First-principles data

r2SCAN run on Pt2CuIn in P4/mmm finished: volume = 15.4 Å³/atom
r2SCAN+rVV10 run on niobium telluride (Nb2Te9) in P-1, No. 2 finished: bulk modulus = 19 GPa